Computed values

[HSE06] cesium lithium bismuth antimonide Cs₂Li₄BiSb [#25] (remark: doubtful: it includes the strain energy of another functional's geometry): enthalpy of mixing ΔH_mix from the Pmmn end members CsLi₂Sb and CsLi₂Bi = 0.810 meV per atom